First-principles data

otherwise H-passivated (110) surface of Si, band of the symmetric Ge-H stretch of GeH3 bonded to Ge (one mode per cell) at the reacting site after the step GeH4(g) → GeH3* + H* (at two bonded surface atoms (bare Ge and bare Ge)), cell area 1.3 nm² by r2SCAN+rVV10 (remark: not checked against measurements; the product may have lower forms) => out-of-plane IR intensity per cell 44 km/mol
pre-reactive complex for the protonolysis reaction Ti(OH)Br₃ + H₂O → Ti(OH)₂Br₂ + HBr in the gas phase, calculated as a singlet by ωB97X-D3(BJ) => d(H–Br) for the bond formed by the reaction 2.61 Å, MBO of the H–Br bond that forms in the reaction 0.03
protonolysis reaction WCl₂F₃(g) + HF(g) → WClF₄(g) + HCl(g) by transition-state theory with Eckart tunneling on ωB97M-V//ωB97X-D3(BJ) (remark: this method missed its lab check on rates; overstated, as the saddle lies below the reactants; strong spin-orbit coupling is left out) => log₁₀[k_∞(100 °C)/(cm³ molec⁻¹ s⁻¹)] -11.1, log₁₀[k_∞(200 °C)/(cm³ molec⁻¹ s⁻¹)] -11.6, log₁₀[k_∞(300 °C)/(cm³ molec⁻¹ s⁻¹)] -11.9, log₁₀[k_∞(400 °C)/(cm³ molec⁻¹ s⁻¹)] -12.1
In-Ga-O in the amorphous phase (In:Ga at. ratio 3:1), H atom (of a hydroxyl; nearest O at 0.971 and 2.57 Å; its O has In at 2.18 Å (which has 6 O), In at 2.20 Å (5 O), In at 2.33 Å (6 O)) at interstitial H (charge +1; as a hydroxyl; nearest metals In at 2.7 Å, In at 2.7 Å, In at 2.8 Å, Ga at 3.1 Å and In at 3.5 Å) by LAK on r2SCAN geometries (remark: such values missed their lab check, which had only other elements; a learned potential made the glass) => ²H quadrupole coupling C_Q (eQV_zz/h) 0.286 MHz, asymmetry parameter η of the electric field gradient tensor 0.02
monoclinic (P21/c) Hf0.5Zr0.5O2 with Mg on 6.25% of the cation sites and compensating vacancies on 3.12% of the O sites, clamped to the polar phase's (111) plane at +2% biaxial strain, in its own lowest orientation, one quasi-random Hf15Zr15Mg2O62 cell by HSE06 on r2SCAN+rVV10 geometries (remark: not checked against measurements) => energy relative to the polar orthorhombic Pca2_1 film 2.4 meV per formula unit
Al₂O₃ on InP(001) (In-term.), In atom (bonded to 2 O at 2.09 to 2.25 Å and 2 P at 2.52 to 2.60 Å; 0.0 Å from the defect's centre; 0.6 Å into the InP from the interface) at an In dangling bond (backed by two P and one O) (charge +1; 0.6 Å into the InP from the interface) in a stack by PBEsol ΔSCF on HSE06 geometries (remark: atoms' shifts narrowly missed their lab check; one small model of the interface; the defect has rebonded away from its first site) => In 3d binding energy shift referenced to the average in the interior of defect-free InP 0.53 eV, initial-state In 3d CLS vs. the mean line of the defect-free InP interior 0.23 eV, ΔE_B(In 3d), final-state component, referred to the average line inside the InP in the defect-free structure 0.30 eV
zinc blende AlN with Be on 8.33% of the cation sites and Ge on 8.33% of the cation sites, stress-free, one quasi-random Al40Be4Ge4N48 cell by DFT (LDA) (remark: not checked against measurements) => energy relative to the wurtzite phase 19.2 meV per formula unit
Ni-Al compound Ni₂Al₃ (space group P3̄m1), vacancy-mediated migration of Os, substitutional on the Ni site, paired with V_Ni by optB86b-vdW on r2SCAN geometries (remark: not checked against measurements; activation energies built on it missed their lab check) => E_m in the (001) plane 2.85 eV, upper-bound activation energy for migration in three dimensions 2.92 eV, peak energy of the highest impurity–vacancy exchange step, measured from the most strongly bound impurity–vacancy pair 2.85 eV
substitutional fluorine impurity (F_O) in amorphous In-Ga-Zn-O of composition In:Ga:Zn = 3:1:1, O site, d(O–Zn) = 1.96, 2.06, 2.14 Å and d(O–In) = 2.08 Å in the defect-free cell by DFT-HSE06 (remark: a learned potential made the glass; not checked against measurements; one site in one model) => Fermi level, counted upwards from the conduction band minimum, at which the ion takes two electrons and parts into a neutral O vacancy and a distant ion (charge +1) 0.90 eV
Cu (space group Fm3̄m), cleavage fracture on a (111) plane decorated with Ru_Cu substitutional defects, ruthenium sheet concentration 9.04/nm², equivalent to 1 in every 2 primitive planar cells, neutral supercell, split at an interlayer distance of 2.06 Å by DFT-r2SCAN => unrelaxed separation energy at an opening displacement of 0.25 Å 0.317 J m-2, unrelaxed separation energy at an opening displacement of 0.45 Å 0.791 J m-2, unrelaxed separation energy at an opening displacement of 0.65 Å 1.287 J m-2, unrelaxed separation energy at an opening displacement of 0.9 Å 1.836 J m-2, unrelaxed separation energy at an opening displacement of 1.4 Å 2.611 J m-2, unrelaxed separation energy at an opening displacement of 2.2 Å 3.194 J m-2
coherently strained Si₀.₅Ge₀.₅ on (001) silicon, Si atom (bonded to 3 Si at 2.35 to 2.49 Å; 2.1 Å from the defect's centre; 0.6 Å into the Si from the interface) at a Si vacancy (charge 0; 2.0 Å into the Si from the interface) in a stack by r2SCAN ΔSCF on HSE06 geometries (remark: atoms' shifts narrowly missed their lab check; one small model of the interface; the frozen core made Si's shifts 12% too large in test molecules; includes this model's interface dipole) => Si 2p binding energy shift referenced to the average in the interior of defect-free Si₀.₅Ge₀.₅ -0.22 eV
a single N adatom on Pt(100) by r2SCAN+rVV10 (remark: this method missed its lab check on barriers) => lowest hopping diffusion barrier 0.325 eV
amorphous InGaZnO₄ with an OH coverage of 6.9 nm⁻², etch step *Zn + *OH + HF(g) + NH3(g) → *Zn-F + H2O(g) + NH3(g) (HF turning OH into H2O, with NH3 as the proton's relay, with its F going to Zn), 1.16 nm² surface cell by r2SCAN+rVV10 (remark: not checked against measurements; one patch of a glass that a learned potential made; the product is barely a minimum; the surface is metastable, as it has a lower form) => ΔE_rxn (separated reactants → adsorbed products, before desorption) -1.82 eV
gas-phase ligand exchange Ta((CH3)3CN)(N(CH3)2)3 + BCl3 → Ta((CH3)3CN)(N(CH3)2)2Cl + BCl2N(CH3)2 by ωB97X-D3(BJ) => d(Ta–Cl) of the new bond in the first product 2.35 Å, Ta–Cl Mayer bond order in the first product (new bond) 1.00, Hirshfeld atomic charge of tantalum in product 1 0.64 e, r_B–N (new bond in product 2) 1.39 Å, Mayer bond order of the second product's new boron–nitrogen bond 1.48, Hirshfeld charge at the B center of the second product 0.16 e
O diffusion along the coincidence interface of Ru(0001) with Ta-terminated WC-type TaN(0001), matched at 16:13 surface cells, rotated by 13.9°, TaN strained by 2.2% and 2.2% by DFT-r2SCAN (remark: this method missed its lab check; an idealized interface) => energy of the segregated solute minus that at its most stable site in bulk Ru -3.89 eV
H₃O⁺-assisted cleavage of the Si-Si bond in the silicon model cluster Si(SiH₃)₃-SiH₃ by HF in water, microsolvated by 3 additional H2O, c(preassociated etchant) = 1 mol/L, direct path without an adduct by ωB97M-V/C-PCM//B3LYP-D4 (remark: this method missed its lab check; the change with temperature is unreliable) => log10 of the reaction rate per bond in 1/s from the Eyring equation at 80 °C with the preassociated etchant complex at 1 M -17.2
AlN (aluminum nitride), Mo replacing Al, total magnetic moment 0 μB for q = +3 and 1 μB for q = +2 by DFT-r2SCAN => ΔQ in the one-dimensional configuration coordinate diagram (+3/+2) 1.05 amu^½ Å, max. atomic displacement, +3/+2 0.08 Å
polar Pca2₁ HfO₂ with cation-site fractions of 6.25% Al and 3.12% Mo, fully relaxed, one Hf₂₉Al₂MoO₆₄ special quasirandom structure (SQS), single-domain, x_1 along the long axis and x_3 along P, with P referenced to fluorite by DFT-r2SCAN (remark: not checked against measurements) => substrate-clamped piezoelectric response d33,f along c -7.49 pm/V
Ga-Zn-O in the amorphous phase (Ga:Zn at. ratio 5:1), O atom (bonded to 3 Ga at 1.80 to 2.12 Å), pristine, quenched model 7 by r2SCAN with semicore states (remark: such values missed their lab check; a learned potential made the glass) => ¹⁷O QCC (C_Q) 4.76 MHz
Ge, substitutional S dopant, lowest formation energy configuration for each q by DD-r2SCAN => (+1/+2) defect level above the top of the valence band 0.12 eV, ∂(ε(+2/+1) − E_VBM)/∂P 8 meV/GPa, ∂(E_CBM − ε(+2/+1))/∂P 41 meV/GPa [experiment: Ge (Fd-3m): defect level below the conduction band = 590 meV (for S, substitutional double donor, singly ionised state D+ (+/++))]
S substituting for Si at the coincidence interface of tetragonal MoSi₂(110) with TiN(001), Γ = 1/1.06 atoms/nm², 6:12 interface supercell, twisted by 1.7°, TiN lattice strained 2.7% and -3.8% by RPBE (remark: not checked against measurements; an idealized interface, with no sites tried inside the TiN) => ΔE_seg for the lowest-energy segregation site, bulk MoSi₂ substitutional reference (negative = attractive) -1.46 eV
bare Ru(0001) surface, ordered monolayer of the thiol C6H6S (R-SH → RS* + ½ H2, R = phenyl), 2-molecule cell, 3.97 molecules/nm² by rev-vdW-DF2 (remark: this kind of calculation missed its lab check; such tilts were far too large; a ring has leant over, and binds through its carbons) => mean tilt angle θ of the tails relative to the surface normal 43.5 degrees
tetragonal SrTiO₃, Mn replacing Ti, total magnetic moment 3 μB for q = 0 and 4 μB for q = -1 by DFT-r2SCAN (remark: depends on the cell's size; may include a distortion of the host itself) => ΔQ in the one-dimensional configuration coordinate diagram (0/-1) 3.47 amu^½ Å, max. atomic displacement, 0/-1 0.20 Å
gaseous InH2(NMe2), name: (dimethylamido)dihydridoindium by binary-encounter-Bethe (BEB) theory on G0W0 levels//ωB97X-D3(BJ) (remark: not checked against measurements) => Maxwellian EII rate coefficient at kT_e = 2 eV 5.5e-16 m³/s, Maxwellian EII rate coefficient at kT_e = 3 eV 3.7e-15 m³/s, Maxwellian EII rate coefficient at kT_e = 5 eV 2.1e-14 m³/s, Maxwellian EII rate coefficient at kT_e = 10 eV 1e-13 m³/s
clean W(110) surface, C atom (in C2H5N; bonded to 2 H and N, and to 2 W of the surface) of the adsorbed product of the step NMe2* → MeN=CH2* + H* (earlier: NMe2 is adsorbed alone), adsorbed at a surface density of 0.88 × 10¹⁴ per cm² by RPBE ΔSCF on r2SCAN+rVV10 geometries (remark: its lab check passed, but had no case like this; the product may have lower forms) => C 1s BE (vs. E_F, one-point calibration to experiment) 285.16 eV
clean diamond(100) in the symmetric-dimer (2×1) structure, O atom (bonded to H and C) of intact adsorbed acetic acid, adsorbed at a surface density of 0.99 × 10¹⁴ per cm² by r2SCAN ΔSCF on r2SCAN+rVV10 geometries (remark: a lower magnetic state wasn't used; at best metastable, as a reacted form is lower) => O 1s core-level binding energy (CLBE, from the surface's pre-adsorption vacuum level, aligned to one measured peak) 537.69 eV
monoclinic ZrO2 (space group P21/c), Ge on Zr's site next to Nb on Zr's site, charge -2, spin 1/2, about C1 symmetry, nucleus: O with 1 Nb at 2.02 Å and 2 Zr at 2.11 to 2.16 Å, 2.02 Å from the atom with the most spin by PBEsol on HSE06 geometries (remark: the sign means little, as η is near 1) => electric quadrupole interaction constant eQV_zz/h of O-17 1.45 MHz
initially bare Au(100), after adsorbing 8.9 S per nm², reaction 1/2 S2(g) → S(surface), 1.34 nm² cell by r2SCAN+rVV10 (remark: this method missed its lab check; a rebuilt layer, which a real surface needn't reach) => mean differential reaction energy over the range from zero to this coverage -1.06 eV, average reaction energy from 5.9 per nm² to this coverage -0.63 eV
scission of the Si-N bond of Si(NH₂)₂(OH)-N(SiH₃)₂ (a Si3N4 model cluster) by H₂F₃⁻ in aqueous solution, associative attack at 1 molar etchant, with 3 more water molecules included explicitly by PBE0-D3(BJ)/SMD//B3LYP-D4 (remark: this method missed its lab check) => Gibbs free energy of the fourth intermediate (adduct) relative to the separated reactants at 25 °C 2.0 kJ/mol, ΔG for forming the fifth intermediate, an adduct, from the separate reactants at 25 °C -8.6 kJ/mol, ΔG‡ of the Si-N bond-breaking transition state TS6 with respect to the separated reactants at 25 °C 3.0 kJ/mol, relative free energy of the product complex (PC) at 25 °C, with the sum of the isolated reactants set to zero -85.7 kJ/mol
4H-SiC, complex of vanadium replacing Si and antisite Si on the C sublattice, 4H polytype, charge -1, spin 1, on the quasi-cubic site of C and the quasi-cubic site of Si, about C3v symmetry, nucleus: C with 3 Si at 1.83 to 1.84 Å and 1 V at 2.00 Å, 2.0 Å from the atom with the most spin, mean of 3 alike by r2SCAN on HSE06 geometries (remark: in a test radical the isotropic part was over 25% off the all-electron value) => ¹³C isotropic hyperfine parameter a_iso -7.84 MHz, ¹³C anisotropic hyperfine parameter b (A∥ = a + 2b) 1.65 MHz
glassy MgAl₂O₄, reaction Al-O + HF → Al-F + H-O of one molecule with one Al-O bond, attack at Al 4-fold coordinated by O, leaving O linked to 2 Al and 1 Mg at 96° and 132° to the reacting bond, one 1.75 Å bond chosen for low product energy by r2SCAN+rVV10 (remark: a learned potential made the glass; other bonds change too; the molecule falls apart with no barrier; the attacked bond doesn't fully break; includes a lasting rearrangement of the glass) => ZPE correction to the reaction energy (from the gas-phase molecule and pristine glass) 0.11 eV
surface step SiH₃CH₃* → CH₃* + SiH₃* on silicon/titanium-terminated C54-TiSi₂(131), cell axes a < b < c by RPBE//rev-vdW-DF2 (remark: a lower path, on which other bonds change too, may exist) => E_TS − E_IS, with the adsorbed reactant as initial state 1.29 eV, E_a,app (from the gas-phase reactant) 0.91 eV